First-principles data

With TM, we obtain for an ultrathin sheet of CoMnS2 (space group P-4m2) (1L nanosheet) (remark: doubtful: it includes the strain energy of another functional's geometry) an energy of formation of -0.47 eV/atom.
Calculations on CuPd2Pt(001) (space group Cmcm) (3.8 Å thin film) with hybrid DFT (HSE06) (remark: doubtful: it includes the strain energy of another functional's geometry) yield a surface energy of 1.57 J/m2.
With SG4, we obtain for a slab model of the (110) surface of Ga2Pd2PtRh (thickness ≈ 7 Å, indices referred to the ordered cell) a work function of 4.63 eV.
Calculations on AlGa2PSb2 (space group I-4m2) with hybrid DFT (HSE06) yield a theoretical widest gap near the Fermi level of 1.140 eV and a theoretical gap between filled and empty levels of 1.140 eV.
Calculations on Ni4PdCo (space group Cm) with DFT (r2SCAN) yield a lattice constant a of 10.90 Å, a lattice constant b of 2.546 Å and a lattice constant c of 5.062 Å.
With DFT (r2SCAN), we obtain for the Au(Rh) defect (site 1 of 2) in NiRh4Ca2B4 (space group Fmmm) (on 1 of 12 sublattice sites) a substitution energy of 1.80 eV.
With TM, we obtain for the (11-20) surface of NaRhSe2 (space group R-3m) (5.7 Å film) a work function of 4.21 eV.
Calculations on the Ti(Hf)[0] defect in TiHfN (space group C2/m) (36 atoms per supercell, pure elements as reference) with hybrid DFT (HSE06) (remark: doubtful: it includes the strain energy of another functional's geometry) yield a defect formation energy of 0.02 eV.